Calculated properties

InZn2 [R-3m]
functional: MACE-MPA-0 (machine-learned potential)
cell volume per atom: 21.7 Å³/atom

CaNb2O6 [C2/m], on the lattice of SrNb2O6
functional: r2SCAN meta-GGA
mean nearest-neighbor separation: 1.935 Å
average of the 6 shortest interatomic distances from the Ca site: 2.459 Å

TaAgNiCu [I$\bar{4}$m2]
functional: r2SCAN meta-GGA
enthalpy of formation: 0.25 eV per atom

CsLiSnBr4Cl2 [C2]
functional: DFT (PBEsol)
CBM effective mass: 0.85 m_e

Cs3KAuCl3 [P4/mmm, No. 123]
functional: r2SCAN meta-GGA
hole effective mass m$_h$* harmonically averaged over directions: 0.707 m_e
highest Γ-point phonon frequency of the simulation cell: 116.6 cm⁻¹
enthalpy of mixing ΔH$_{mix}$ from the Pm$\bar{3}$m end members K$_4$AuCl$_3$ and Cs$_4$AuCl$_3$: 23.36 meV atom⁻¹

CdSbP [C2]
functional: DFT (PBEsol)
lowest zone-centre optic mode frequency (negative when imaginary): 45.27 cm⁻¹

Nb$_6$AlIn$_2$C$_3$ [Cm]
functional: HSE06 hybrid DFT
density of states within about 0.4 eV of the Fermi energy: 0.312 states/eV per atom
enthalpy of mixing ΔH$_{mix}$ from the R3m end members Nb$_2$InC and Nb$_2$AlC: 10.28 meV atom⁻¹

NbS2 [P42/mnm], at 2.5 GPa
functional: SevenNet-0 (machine-learned potential)
lowest zone-centre optic mode frequency (negative when imaginary): -99.23 cm⁻¹